orthorhombic yttrium scandium indium nitride (YScInN3) (space group Imm2, no. 44), (010)-oriented surface, 9.5 Å slab
functional: r2SCAN
surface energy σ: 1.1 J/m²

monoclinic magnesium zinc cadmium telluride (Mg3ZnCd2Te6) (space group Cm, no. 8), (010)-oriented surface, 20.4 Å slab
functional: PBEsol+D3
computed lowest direct band-gap energy E_dir: 1.725 eV

fluorite-type Al2Cu, (111)-oriented surface, 13.2 Å slab
functional: r2SCAN
WF: 4.3 eV

monoclinic ordered Sc0.6Ga0.4N (space group C2/m, no. 12), (001)-oriented surface, 9.8 Å slab
functional: PBEsol
conduction band minimum below the vacuum level: 4.3 eV

Zn2SSe (space group R3m), (11-20) surface, 3.9 Å film
functional: MACE-MPA-0 (machine-learned potential)
surface energy σ: 0.3 J/m²

monoclinic WMoGe2Si2 (space group Cm, no. 8)
functional: PBE
lowest zone-center optical phonon frequency (negative if imaginary): 129.3 cm-1

beta-Y2Si2O7 (space group C2/m, no. 12), Va_{Si}^{0}, 33-atom host supercell, chemical potentials taken from the elemental phases
functional: PW91
remark: doubtful: it includes the strain energy of another functional's geometry
energy of formation: 14.8 eV

trigonal Si2CGe (space group P3m1, no. 156)
functional: RPBE
remark: doubtful
density of states within about 0.4 eV of the Fermi energy: 0.152 states/eV per atom